Task: estimate the HSEsol result for PdTiO4 [Cmmm].
Answer: formation energy from the elements -1.80 eV per atom

Task: estimate the r²SCAN+rVV10 result for NiTiTe4 [P3m1].
Answer: formation energy from the elements -0.52 eV per atom

Q: What does r²SCAN give for Ni3Mo2N4 [P-31m]?
A: The formation energy from the elements is -0.16 eV per atom.

Task: estimate the r²SCAN result for Y2Ge [Cmcm].
Answer: formation energy from the elements -0.76 eV per atom

Q: What does r²SCAN+rVV10 give for LaZnSiSb [Cmcm]?
A: The formation energy from the elements is -0.67 eV per atom.

Q: What does r²SCAN give for Ti3CrC [P2/m]?
A: The formation energy from the elements is -0.38 eV per atom.

Q: What does r²SCAN+rVV10 give for Pb2AsI [R-3m]?
A: The formation energy from the elements is -0.37 eV per atom.

Task: estimate the r²SCAN+rVV10 result for CSe2 [Cmce] (no spin).
Answer: formation energy from the elements 0.70 eV per atom

Q: What does r²SCAN give for Sr4Be4Si19 [I-43m]?
A: The formation energy from the elements is -0.15 eV per atom.

Task: estimate the PBEsol result for Ti4Mn6GeSi [P-3m1].
Answer: formation energy from the elements -0.46 eV per atom

Q: What does r²SCAN+U give for CoRh3O6 [Pc]?
A: The formation energy from the elements is -1.03 eV per atom.

Task: estimate the r²SCAN+rVV10 result for CaCO3·5H2O [Cc].
Answer: formation energy from the elements -1.40 eV per atom